Computed values

1. TlAuNP [No. 160], under 3 GPa pressure: PBEsol lattice parameter a 3.551 Å, c-axis lattice parameter 20.48 Å, ρ_calc 9.942 g/cc, mean NN distance 2.207 Å, average distance from the Au site to its 4 nearest neighbors 2.190 Å
2. TaTiN₂ [No. 174], (0001) biaxial strain, ε∥ = +1.5%, ε⊥ = 0: PBEsol density of electronic states g(E) within roughly 0.4 eV on either side of the Fermi level 0.368 states/eV per atom, E(ε) − E(0) 9.716 meV per atom, mean in-plane stress σ∥ (positive = tensile) 9.522 GPa
3. ordered Hf₀.₅Zr₀.₅C [No. 123]: LDA (VWN) density of electronic states g(E) within roughly 0.2 eV on either side of the Fermi level 0.137 states/eV per atom
4. CdIn₂Te₄ [No. 1]: r2SCAN ρ_calc 5.569 g/cc, mean NN distance 2.802 Å, lattice parameter a 7.766 Å, b-axis length 7.769 Å, c-axis lattice parameter 8.947 Å [observed: CdIn2Te4 (defect chalcopyrite, I-4): density 5.9 g/cm³]
5. Sr₂TiMoO₆ [No. 87], -4.5% uniaxial strain parallel to [100]: PBE density of electronic states g(E) within roughly 0.2 eV on either side of the Fermi level 0.341 states/eV per atom, E(ε) − E(0) 19.00 meV per atom, uniaxial stress (tension positive) -10.63 GPa, spin polarization P close to the Fermi level 6.97 %
6. CdSnCu₂Se₄ [No. 5]: r2SCAN+D3(BJ) (remark: doubtful: it includes the strain energy of another functional's geometry) enthalpy of formation -0.29 eV per atom
7. AlOCl [No. 59], +2% uniaxial strain parallel to [100]: MACE-MPA-0+D3(BJ) (machine-learned potential) lowest q = 0 optical phonon frequency ν_opt (minus sign if imaginary) 111.9 cm⁻¹
8. ZrGe2 [Cmcm], +3.6% uniaxial strain along [100]: PBEsol distance from Zr to its farthest first-shell neighbor 3.124 Å, average lateral strain -1.010 %
9. RhCo2Ni [P3m1]: PBE volume 11.9 Å^3/atom
10. Ta₃C₂ [No. 194]: PBE density of electronic states g(E) within roughly 0.2 eV on either side of the Fermi level 0.592 states/eV per atom
11. Co₃NiSi₄ [No. 4]: PBE (remark: doubtful: the average over energy may be far from the value at the Fermi level itself, and can even change the other way) density of electronic states g(E) within roughly 0.4 eV on either side of the Fermi level 0.371 states/eV per atom
12. InGaAl2P4 [Cm]: GFN1-xTB (tight binding) volume 22.7 Å^3/atom